Calculated properties

With LAK on r2SCAN geometries, we obtain for an H atom (of a hydroxyl; nearest O at 0.980 and 1.93 Å; its O has Ga at 1.87 Å (which has 4 O), In at 2.22 Å (6 O)) at interstitial H (charge +1; as a hydroxyl; nearest metals Ga at 2.4 Å, In at 2.7 Å, Ga at 2.8 Å, Zn at 2.9 Å and Ga at 2.9 Å) in low-density amorphous InGaZnO4 (5.53 g/cm³) (remark: such values missed their lab check, which had only other elements; a learned potential made the glass) a ²H QCC (C_Q) of 0.246 MHz and an asymmetry parameter of the nuclear quadrupole interaction of 0.06.